First-principles data

## Ag2PtY (space group No. 139)
r2SCAN meta-GGA results
volume-normalised absorption cross-section of a small spherical particle in water over 400–700 nm: 13 μm²/μm³
volume-normalised absorption cross-section of a small spherical particle in water over 700–1350 nm: 7.9 μm²/μm³

## AlAuPd4 (space group No. 12)
r2SCAN meta-GGA results
volume-normalised absorption cross-section of a small spherical particle in water over 400–700 nm: 20 μm²/μm³
volume-normalised absorption cross-section of a small spherical particle in water over 700–1350 nm: 4.8 μm²/μm³

## Au2La5Si2 (space group No. 64)
r2SCAN meta-GGA results
volume-normalised absorption cross-section of a small spherical particle in water over 400–700 nm: 23 μm²/μm³
volume-normalised absorption cross-section of a small spherical particle in water over 700–1350 nm: 6.6 μm²/μm³

## Th5Sb4As (space group No. 166)
r²SCAN+rVV10 results
volume-normalised absorption cross-section of a small spherical particle in water over 400–700 nm: 9.8 μm²/μm³
volume-normalised absorption cross-section of a small spherical particle in water over 700–1350 nm: 16 μm²/μm³

## Pd2HfCa (space group No. 123)
r2SCAN meta-GGA results
volume-normalised absorption cross-section of a small spherical particle in water over 400–700 nm: 31 μm²/μm³
volume-normalised absorption cross-section of a small spherical particle in water over 700–1350 nm: 5.2 μm²/μm³

## GaPd6Ba2Sb (space group No. 166)
r2SCAN meta-GGA results
volume-normalised absorption cross-section of a small spherical particle in water over 400–700 nm: 20 μm²/μm³
volume-normalised absorption cross-section of a small spherical particle in water over 700–1350 nm: 5.6 μm²/μm³

## GaMg2Si (space group No. 38)
r2SCAN meta-GGA results
volume-normalised absorption cross-section of a small spherical particle in water over 400–700 nm: 5.4 μm²/μm³
volume-normalised absorption cross-section of a small spherical particle in water over 700–1350 nm: 6.5 μm²/μm³

## WRh2Pt (space group I4/mmm)
r2SCAN meta-GGA results
volume-normalised absorption cross-section of a small spherical particle in water over 400–700 nm: 6.5 μm²/μm³
volume-normalised absorption cross-section of a small spherical particle in water over 700–1350 nm: 3.6 μm²/μm³

## SnAu3Sb (space group No. 11)
r²SCAN+rVV10 results
volume-normalised absorption cross-section of a small spherical particle in water over 400–700 nm: 15 μm²/μm³
volume-normalised absorption cross-section of a small spherical particle in water over 700–1350 nm: 5.1 μm²/μm³

## AlAuBr5 (space group No. 15)
r²SCAN+rVV10 results
volume-normalised absorption cross-section of a small spherical particle in water over 400–700 nm: 4.7 μm²/μm³
volume-normalised absorption cross-section of a small spherical particle in water over 700–1350 nm: 14 μm²/μm³

## GaRh3 (space group No. 44)
r2SCAN meta-GGA results
volume-normalised absorption cross-section of a small spherical particle in water over 400–700 nm: 11 μm²/μm³
volume-normalised absorption cross-section of a small spherical particle in water over 700–1350 nm: 2.9 μm²/μm³

## Al7Zn4Ca3 (space group No. 12)
r2SCAN meta-GGA results
volume-normalised absorption cross-section of a small spherical particle in water over 400–700 nm: 12 μm²/μm³
volume-normalised absorption cross-section of a small spherical particle in water over 700–1350 nm: 4.3 μm²/μm³

## Nb4Ta5Hf (space group No. 123)
r2SCAN meta-GGA results
volume-normalised absorption cross-section of a small spherical particle in water over 400–700 nm: 17 μm²/μm³
volume-normalised absorption cross-section of a small spherical particle in water over 700–1350 nm: 3.7 μm²/μm³

## Ag4Mg5Sc (space group No. 123)
r2SCAN meta-GGA results
volume-normalised absorption cross-section of a small spherical particle in water over 400–700 nm: 15 μm²/μm³
volume-normalised absorption cross-section of a small spherical particle in water over 700–1350 nm: 3.4 μm²/μm³

## SrZn2SnGe (space group I4mm)
r2SCAN meta-GGA results
volume-normalised absorption cross-section of a small spherical particle in water over 400–700 nm: 10 μm²/μm³
volume-normalised absorption cross-section of a small spherical particle in water over 700–1350 nm: 4.7 μm²/μm³

## Bi2SnPd6 (space group No. 107)
r2SCAN meta-GGA results
volume-normalised absorption cross-section of a small spherical particle in water over 400–700 nm: 19 μm²/μm³
volume-normalised absorption cross-section of a small spherical particle in water over 700–1350 nm: 3.5 μm²/μm³